First-principles data

formula; symmetry; case; functional; remark; result
ZrGeO4(100); Cmmm, No. 65; slab thickness = 6.5 Å; PBE; -; ionization potential 7.73 eV
δ-WN; P-6m2; (11-20) surface, 5.7 Å film; PET-OMAD-S (machine-learned potential); -; surface energy per unit area 1.82 J/m2
Sc2MnSe4; I41/amd, No. 141; antimony-on-manganese substitution, 1/4 substitution; r2SCAN; doubtful: the moment doesn't fit the electron count, so bands are partly filled on this k-mesh; "total spin moment per cell 15.13 Bohr magnetons; maximum atom-resolved spin moment 4.404 Bohr magnetons"
Mo3Fe2CoB3; Amm2, No. 38; -; TPSS; -; "mean density of states in a window of roughly ±0.4 eV centred on EF 0.604 states/eV per atom; spin polarization near the Fermi level 6.26 %; maximum atom-resolved spin moment 1.243 Bohr magnetons"
YF3; Pnma; (010) surface, 6.9 Å film; SCAN; -; ionization potential 9.61 eV
TaVO5(010); P21/m, No. 11; slab thickness = 5.6 Å; PBE; -; surface energy per unit area 0.43 J/m2
Hf2GeN2O3; Cmc21, No. 36; -; HSE06; doubtful: it includes the strain energy of another functional's geometry; formation energy referenced to the Cmcm phases of Hf3N2O3 and Ge3N2O3 80.81 meV atom⁻¹
ordered Ga0.5Al0.5Te; -; silicon-on-gallium substitution in a sheet, -0.8% in-plane biaxial strain, 1 in 9 substituted; HSEsol; doubtful; total spin moment per cell 1 Bohr magnetons